Simulation summary

Si-O scission by HF with HCl (aqueous, SiO$_{2}$ modeled as the cluster Si(OH)$_{3}$-OSi(OH)$_{3}$) (with 3 extra waters treated explicitly, 1 mol L⁻¹ preassembled etchant, via an associative path other than the lowest path identified) was studied in ωB97M-V/SMD//B3LYP-D4 (remark: this method missed its lab check), where its Gibbs energy barrier at 25 °C (largest rise from the reactants or any minimum reached first) equals 55.2 kJ/mol. the rupture of the Si–N linkage of Si(NH$_{2}$)$_{3}$-NH$_{2}$, a molecular model of silicon nitride, by F⁻ together with NH$_{4}$⁺ in aqueous medium (with 3 extra waters treated explicitly, 1 mol L⁻¹ preassembled etchant, via an associative path other than the lowest path identified) was studied in DLPNO-CCSD(T)/CBS//B3LYP-D4 plus ωB97M-V/SMD solvation (remark: this method missed its lab check; ωB97M-V's Si-N barriers are far below those from measured etch rates), where its Gibbs energy barrier at 25 °C (largest rise from the reactants or any minimum reached first) equals 47.0 kJ/mol. Within PBE0-D3(BJ)/SMD//B3LYP-D4, the HF-mediated hydrolysis of the Si–Br bond on halogen-etched silicon in aqueous media (cluster model: SiH$_{2}$(SiH$_{3}$)–Br) (3 additional explicit water molecules, 1 M etchant, direct pathway without an adduct, not the lowest path found) (remark: this method missed its lab check; rough, as a constrained structure stands in for a saddle) is found to have a Gibbs energy barrier at 25 °C (largest rise from the reactants or any minimum reached first) of 41.4 kJ/mol. the reaction of the F⁻ anion with Si(OH)$_{3}$–OSiH$_{3}$ (model compound for SiO$_{2}$) that cleaves the Si–O linkage in water (1 further explicit water, etchant at 1 mol/L, associative path) was studied in ωB97M-V/C-PCM//B3LYP-D4 (remark: this method missed its lab check; with so few waters the separated reactants lie too high, so the etchant seems too reactive), where its Gibbs energy barrier at 25 °C (largest rise from the reactants or any minimum reached first) equals 38.4 kJ/mol and its log10 of the Eyring rate per bond in s⁻¹ (25 °C, 1 mol/L of etchant) equals 6.1. Within r2SCAN-D4/SMD//B3LYP-D4, the aqueous cleavage of the Si-N bond of SiF3-NHSiH3 (a cluster model of silicon nitride) by H2F3⁻ (3 further explicit waters, etchant at 1 mol/L, associative path) (remark: this method missed its lab check; ωB97M-V's Si-N barriers are far below those from measured etch rates) is found to have a Gibbs energy barrier at 25 °C (largest rise from the reactants or any minimum reached first) of 38.2 kJ/mol and a log10 of the Eyring rate per bond in s⁻¹ (25 °C, 1 mol/L of etchant) of 6.1. Within LC-ωPBE-D3(BJ)/SMD//B3LYP-D4, the aqueous reaction of HCl with B(OH)$_{2}$-OSi(OH)$_{3}$ (a model cluster for borosilicate glass) that breaks the B–O bond (3 more explicit waters, c(etchant) = 1 mol/L, etchant preassembled, direct reaction with no adduct, alternative to the lowest route found) (remark: this method missed its lab check) is found to have a Gibbs energy barrier at 25 °C (largest rise from the reactants or any minimum reached first) of 95.1 kJ/mol. Within LC-ωPBE-D3(BJ)/SMD//B3LYP-D4, hydrolysis of the Y–O bond in the Y$_{2}$O$_{3}$ cluster model Y(OH)$_{2}$(H$_{2}$O)-OY(OH)$_{2}$(H$_{2}$O) by H2O in aqueous solution (hydrolytic cleavage in neat water with 3 additional explicit waters) (remark: this method missed its lab check; rough, as its top isn't a saddle; the metal has fewer neighbors than in many solids, so may react far more easily than its film; the metal may hold too few waters; ωB97M-V's barriers on metals are below measured ones; forms with a further bridge, which can be much lower, were left out) is found to have a Gibbs energy barrier at 25 °C (largest rise from the reactants or any minimum reached first) of 35.1 kJ/mol and a log10 of the Eyring rate per bond in s⁻¹ (25 °C, in pure water) of 6.6. Within ωB97M-V/C-PCM//B3LYP-D4, HF-mediated Si–O bond scission in the SiO$_{2}$ model cluster Si(OSiH$_{3}$)F$_{2}$-OSiH$_{3}$ in water (explicit solvation by 4 further H2O, 1 mol dm⁻³ etchant, by an associative mechanism) (remark: this method missed its lab check) is found to have a Gibbs energy barrier at 25 °C (largest rise from the reactants or any minimum reached first) of 58.4 kJ/mol and a log10 of the Eyring rate per bond in s⁻¹ (25 °C, 1 mol/L of etchant) of 2.6. SiO$_{2}$ etching in water (cluster Si(OH)F$_{2}$-OSiH$_{3}$, Si-O bond broken by 2 HF) (reactants plus 3 explicit H2O, preformed etchant complex conc. 1 M, associative mechanism) was studied in ωB97M-V/C-PCM//B3LYP-D4 (remark: this method missed its lab check), where its Gibbs energy barrier at 25 °C (largest rise from the reactants or any minimum reached first) equals 50.1 kJ/mol and its log10 of the Eyring rate per bond in s⁻¹ (25 °C, 1 mol/L of preassociated etchant) equals 4.0. Within PBE0-D3(BJ)/SMD//B3LYP-D4, the Si-Si oxidation step for Si in NH$_{3}$/H$_{2}$O$_{2}$/H2O solution (cluster model: Si(OH)$_{3}$-SiH$_{3}$) (stepwise oxidation by 1 molar preassociated etchant with 3 added explicit waters) (remark: this method missed its lab check) is found to have a Gibbs energy barrier at 25 °C (largest rise from the reactants or any minimum reached first) of 49.5 kJ/mol and a log10 of the Eyring rate per bond in s⁻¹ (25 °C, 1 mol/L of preassociated etchant) of 4.1. Within ωB97M-V/SMD//B3LYP-D4, the aqueous oxidation of the Ge-Ge bond of Ge(GeH3)2(OH)-GeH3 (a cluster model of germanium) by HO2⁻ (3 further explicit waters, etchant at 1 mol/L, an alternative to the lowest path found, multistep oxidation) (remark: this method missed its lab check; rough, as a constrained structure stands in for a saddle; ωB97M-V's barriers for Ge and SiGe are far above those from measured etch rates) is found to have a Gibbs energy barrier at 25 °C (largest rise from the reactants or any minimum reached first) of 82.8 kJ/mol. Within PBE0-D3(BJ)/SMD//B3LYP-D4, the borosilicate glass (BSG) wet-etch step in which aqueous HF$_{2}$⁻ cleaves the B–O bond of the model cluster [B(OH)F$_{2}$-OSiH$_{3}$]⁻ (3 additional explicit water molecules, 1 M etchant, dissociative pathway) (remark: this method missed its lab check; continuum solvation is poor at so high a charge; rough, as its top isn't a saddle) is found to have a Gibbs energy barrier at 25 °C (largest rise from the reactants or any minimum reached first) of 87.4 kJ/mol and a log10 of the Eyring rate per bond in s⁻¹ (25 °C, 1 mol/L of etchant) of -2.5.